Computed values

CoGaAlO4 (space group P41); r2SCAN+U and HSE06 (remark: signs depend on the cell's orientation); piezoelectric stress coefficient (e14) 0.03 C/m²; piezoelectric stress coefficient (e15) -0.01 C/m²; piezoelectric stress coefficient (e31) -0.03 C/m²; piezoelectric stress coefficient (e33) 0.00 C/m²
BaAs₂O₆ (space group C2/c, #15); r2SCAN; static dielectric constant 9.6
BaNb₂O₄ (space group Pbcm, #57); r2SCAN; static dielectric constant 13.5
LiMgAuSn (space group F-43m, #216); r2SCAN + spin-orbit coupling (remark: The undoped crystal's own electrons and holes change the coefficient by 10 μV/K or more up to 10²⁰ per cm³ at 300 K, up to 10²¹ at 600 K and up to 10²¹ at 900 K, and the second set's often at heavier doping and lower temperature too. Those values, of which some even have their sign reversed, hang on the overlap, and on giving electrons and holes the same relaxation time. r2SCAN can close a real gap. HSE06 gives these bands no gap); undoped Seebeck coefficient (300 K) 0 μV/K; undoped Seebeck coefficient (600 K) -1 μV/K; undoped Seebeck coefficient (900 K) -2 μV/K
Be2Si2As3P (space group C2); r2SCAN (remark: signs depend on the cell's orientation); Pockels coefficient (r32) 0.48 pm/V; Pockels coefficient (r22) -0.03 pm/V
potassium aurate (KAuO₂) (space group Pmmm, #47); r2SCAN; mean on site force constant (K) 47 N/m; mean on site force constant (Au) 466 N/m; mean on site force constant (O) 204 N/m
InVMo₂O₈ (space group P-3m1, #164); r2SCAN+U (remark: has imaginary modes); most imaginary phonon frequency -50 cm-1; highest phonon frequency 969 cm-1
La₂CoAlO₆ (space group R-3, #148), T = 300 K; r2SCAN+U; lattice thermal conductivity 5.6 W/(m K); isotopically pure lattice thermal conductivity 5.6 W/(m K); lattice thermal conductivity in 100 nm grains 4.8 W/(m K); lattice thermal diffusivity 1.9 mm²/s; isochoric heat capacity 2.91 MJ/(m³ K); heat capacity weighted anharmonic linewidth percent of frequency 2.2
γ0-lithium magnesium orthosilicate, T = 300 K; r2SCAN; lattice thermal conductivity within one 100 nm grain (a) 7.2 W/(m K); lattice thermal conductivity within one 100 nm grain (b) 6.0 W/(m K); lattice thermal conductivity within one 100 nm grain (c) 7.0 W/(m K)
ordered K₀.₅Li₀.₅NH₂SO₃ (space group P2₁, #4); r2SCAN; highest phonon frequency 3497 cm-1; highest longitudinal phonon frequency at gamma 3497 cm-1; mean phonon frequency 808 cm-1; Debye temperature of the mean phonon frequency 1549 K; widest phonon gap 1693 cm-1; zero point energy 150.2 meV/atom
Ca₅P₃H (space group P6₃/mcm, #193); r2SCAN; electron Frohlich coupling 2.11; electron polaron binding 74 meV; electron polaron mass 1.9 m_e; hole Frohlich coupling 1.00; hole polaron binding 34 meV; hole polaron mass 0.32 m_e
SeS (space group C2); r2SCAN+rVV10 and r2SCAN; strongest infrared line 539 cm-1; strongest infrared line's intensity 23.1 km/mol; total infrared intensity 32.6 km/mol; highest polar longitudinal frequency 543 cm-1